GGA-PBE predicts that C15 ZrMn2 (Fd-3m) has a mean atomic volume of 14 Å³/atom.